Simulation summary

gas-phase reaction e + WO2Br2 → WOBr2 + O⁺ + 2e by B2GP-PLYP-D3(BJ)//ωB97X-D3(BJ) (remark: not checked against measurements; a ground state's spin is unsure) → thermodynamic threshold energy at 0 K 20.96 eV